With r2SCAN+rVV10, we obtain for a Si atom (in C3H9Si; bonded to 3 C, and to O of the surface) of the adsorbed product of the step O-H* + SiMe3(NMe2) → O-SiMe3* + HNMe2 on a-InGaZnO<sub>4</sub> functionalized with OH at 6.9 groups/nm² (coverage 0.86 per nm²) (remark: one small patch, and a learned potential made the glass; the surface is metastable, as it has a lower form; the product may have lower forms) a shortest Si–C bond of 1.86 angstrom, a longest Si–C bond length of 1.88 angstrom, an adsorbate–surface Si–O bond length of 1.63 angstrom and a perpendicular height above the outermost heavy atom of the adsorbate-free substrate of 0.8 angstrom.
Calculations on an O atom (bonded to 3 In and 1 Ga; 3.85 Å from the defect) at interstitial H (charge -1; as H on metal; nearest metals In at 1.7 Å, In at 2.1 Å, In at 3.1 Å, Ga at 3.2 Å and Ga at 3.4 Å) in amorphous mixed oxide of indium, gallium and zinc in the atomic proportions 4:1:1 with LAK on r2SCAN geometries (remark: such values missed their lab check; a learned potential made the glass; usually not the lowest form at this charge) yield a ¹⁷O quadrupolar coupling constant C_Q of 2.40 MHz.
Calculations on gaseous PdCp(NH2) (name: amido(cyclopentadienyl)palladium) with PBE0-D3(BJ)//ωB97X-D3(BJ) (remark: not checked against measurements; lacks the spin-orbit correction) yield a vertical detachment energy (VDE) of the structurally rearranged anion of 2.03 eV.
With ωB97M-V//ωB97X-D3(BJ), we obtain for the gas-phase dissociation SiF2I⁻ → SiF2⁻ + I (remark: not checked against measurements) an energy change on dissociation at 0 K of 3.73 eV.
Calculations on the breakup of the free ZrCl<sub>3</sub>(O<sub>2</sub>CH)⁻ ion into separated ZrCl<sub>3</sub> and O<sub>2</sub>CH⁻ fragments with ωB97M-V//ωB97X-D3(BJ) (remark: not checked against measurements) yield an energy change on dissociation at 0 K of 3.32 eV.
With LAK on r2SCAN geometries, we obtain for an O atom (bonded to 2 In and 1 Ga at 1.85 to 2.45 Å) in amorphous In-Ga-Zn oxide (In:Ga:Zn = 3:1:2) (defect-free, quenched sample 2) (remark: such values missed their lab check; a learned potential made the glass) a ¹⁷O quadrupolar coupling constant C_Q of -2.91 MHz.
With r2SCAN+rVV10, we obtain for the band of the bend of CH bonded to two C (mixed with the skeletal bend at C bonded to two C and Si; the 6th highest in wavenumber of 7 such; one mode per cell) at the reacting site after the step O-H* + SiPh(OMe)3 → O-SiPh(OMe)2* + MeOH on hydroxylated α-cristobalite SiO<sub>2</sub>(101) (single silanols, 4.9 OH/nm²) (1.6 nm² cell) (remark: such values missed their lab check in r2SCAN+rVV10; the product may have lower forms) a ν̃_harm of 758 cm⁻¹.
Calculations on the gas-phase ion-pair formation e⁻ + SnCl2(NMe2) → SnCl(NMe2)⁺ + Cl⁻ + e⁻ with r2SCAN-D4//ωB97X-D3(BJ) (remark: not checked against measurements; a structure keeps a stray imaginary mode) yield a 0 K thermochemical threshold energy of 6.60 eV.
Calculations on cubic CoSi<sub>2</sub> (Fm-3m) (fluorite-type structure, under a constant hydrostatic pressure of 8 GPa, in tension along [100], other stresses relaxed, stress and strain counted from the hydrostatic state) with r²SCAN (remark: run without spin, though a magnetic state lies lower at the highest stress; past the first instability in r2SCAN) yield a stiffness of the softest long-wavelength acoustic mode at a tensile strain of 15% of -0.6 GPa, a stiffness of the softest long-wavelength acoustic mode at a tensile strain of 17.5% of -9.6 GPa, a stiffness of the softest long-wavelength acoustic mode at a tensile strain of 20% of -27.1 GPa, a stiffness of the softest long-wavelength acoustic mode at a tensile strain of 32.5% of 42.0 GPa and a stiffness of the softest long-wavelength acoustic mode at a tensile strain of 50% of 7.0 GPa.
With optB88-vdW//r2SCAN+rVV10, we obtain for an inhibitor layer of diethyl sulfide (bound by Et2S → C2H5S* + C2H5*) on clean W(110) surface (1.48 nm² cell) (remark: r2SCAN+rVV10 missed its lab check on layers' densities and losses) a coverage-dependent reaction energy per added molecule (0 to 0.7 molecules per nm²) of -3.03 eV, a coverage-dependent reaction energy per added molecule (0.7 to 1.3 molecules per nm²) of -3.04 eV, a coverage-dependent reaction energy per added molecule (1.3 to 2 molecules per nm²) of -2.91 eV, a coverage-dependent reaction energy per added molecule (2 to 2.7 molecules per nm²) of -2.54 eV and a coverage-dependent reaction energy per added molecule (2.7 to 3.4 molecules per nm²) of -0.67 eV.
Calculations on the gas-phase reaction AlBr3(OMe2) → AlBr3 + Me2O with a collision-limit estimate on ωB97M-V//PBE0-D3(BJ) (remark: not checked against measurements) yield a log10 of an upper bound on the high-pressure rate constant in s⁻¹ at 200 °C of 3.6, a log10 of an upper bound on the high-pressure rate constant in s⁻¹ at 300 °C of 6.1 and a log10 of an upper bound on the high-pressure rate constant in s⁻¹ at 400 °C of 7.8.
With RPBE//rev-vdW-DF2, we obtain for scission of surface-bound SiF<sub>2</sub>(CH<sub>3</sub>)<sub>2</sub> into surface-bound SiF<sub>2</sub>CH<sub>3</sub> and CH<sub>3</sub> on Mo(110) (remark: DFT didn't follow the whole path) an apparent activation barrier, referenced to the gas-phase reactant of 1.30 eV.